DFT results

1. amorphous SiO2 with 4.1 OH per nm², bis(cyclopentadienyl)dihydridomolybdenum adsorbed on a full inhibitor layer of bis(dimethylamino)dimethylsilane (bound by SiMe2(NMe2)2 + H* → SiC4H12N* + C2H7N; 2.1 per nm²), 1.45 nm² cell: transition-state theory on rev-vdW-DF2//r2SCAN+rVV10 (remark: not checked against measurements; one patch of a glass that a learned potential made; the slab has a lower form; with estimated vibrations) E$_{a}$(molecular desorption, 250 °C) in the Arrhenius rate law 0.65 eV, log10(k$_{des}$/s⁻¹) for molecular desorption at 150 °C 9.2, log10(k$_{des}$/s⁻¹) for molecular desorption at 250 °C 10.8, log10(k$_{des}$/s⁻¹) for molecular desorption at 350 °C 11.7